First-principles data

Sr11Cd6Sb12 (C2/m) | r²SCAN+rVV10 | bulk-to-shear modulus ratio: 1.46 | longitudinal sound velocity: 3.68 km s⁻¹ | transverse speed of sound: 2.20 km s⁻¹ | Debye sound velocity vD: 2.44 km s⁻¹ | Debye characteristic temperature: 228 K | lower limit of lattice thermal conductivity: 0.44 W/mK
Y5Zn (C2/m) | r²SCAN (remark: metallic, and in good metals electrons carry most of the heat) | bulk-to-shear modulus ratio: 1.54 | longitudinal sound velocity: 4.12 km s⁻¹ | transverse speed of sound: 2.43 km s⁻¹ | Debye sound velocity vD: 2.69 km s⁻¹ | Debye characteristic temperature: 258 K | lower limit of lattice thermal conductivity: 0.52 W/mK